Calculated properties

SOGGA predicts that InGa3P2Sb2 (R3m) (shear strain of +1.5% between the [11-20] and [1-100] directions) has a computed electronic band gap of 0.00 eV.
vdW-DF3-opt2 predicts that PdSb2 (Pnnm) (+2.4% uniaxial strain along [010], other dimensions held) has a computed electronic band gap of 0.00 eV. Experimentally, unstrained PdSb2 (Pa-3) has a band gap of 0 eV (a metal, no gap).
DFT-HSE06 predicts that YZr2N3 (I4/mmm) (under biaxial strain of -1% in the (001) plane) has a computed electronic band gap of 0.00 eV.
r2SCAN+SOC gives MnP-type PtGe (Pnma) (+1.5% biaxial strain in the (100) plane, other dimensions held) a computed electronic band gap of 0.00 eV. Measurements on unstrained PtGe (B31, Pnma) find a band gap of 0 eV (a metal, no gap).
MS-PBEl predicts that NaSrAlF6 (P312) has a computed electronic band gap of 7.55 eV.
DFT-HSE06 predicts that ScAuO2 (R-3m) (under biaxial strain of +3% in the (0001) plane) has a computed electronic band gap of 3.12 eV.
HSE12 gives SnGe5Si2 (R3m) a computed electronic band gap of 0.80 eV.
DFT-HSE06 gives BeMg2Zn2Te5 (R3m) (uniaxial [1-100] strain of +2.4%) a computed electronic band gap of 2.52 eV.
DFT-HSE06 gives Cd3PClI2 (Pm) a computed electronic band gap of 2.04 eV.
DFT-HSE06 gives SrMgIrGa (R3m) a computed electronic band gap of 0.00 eV.
DFT-HSE06 gives CaMnSi2O6 (R-3) (uniaxial [11-20] strain of -3%) a computed electronic band gap of 3.30 eV.
PBE0-1/3 predicts that GaBAs2 (P-4m2) (at 12 GPa) has a computed electronic band gap of 2.13 eV.
SG4 predicts that Cs2KNaOAt2 (Immm) has a computed electronic band gap of 1.28 eV.
SG4 predicts that HgCu4 (I4/m) (+1% uniaxial strain along [110]) has a computed electronic band gap of 0.00 eV.
DFT-PBEsol gives Ba2AuSb (Amm2) a computed electronic band gap of 0.00 eV.
vdW-DF-cx predicts that Mo2Si (P4/nmm) has a computed electronic band gap of 0.00 eV.